First-principles data

Within HSE12s, tetragonal CuMo5 (P4/mmm) is found to have a mean density of states in a window of roughly ±0.2 eV centred on E_F of 0.608 states/eV per atom.
Within hybrid DFT (HSE06), tetragonal MoNbTiZn (P4mm) (-3% [001] uniaxial strain, lateral dimensions fixed) is found to have a mean density of states in a window of roughly ±0.2 eV centred on E_F of 0.608 states/eV per atom, a mean Fermi velocity ⟨v_F⟩ of 3.683 10⁵ m/s, an energy relative to the unstrained structure of 10.20 meV/atom and an axial stress under uniaxial loading (tensile positive) of -7.372 GPa.